Calculations on Mo2Ru4AgAl (R-3m) (-2.4% uniaxial strain along [0001]) with r²SCAN yield a lowest zone-center optical phonon frequency (negative if imaginary) of 121.2 cm^-1.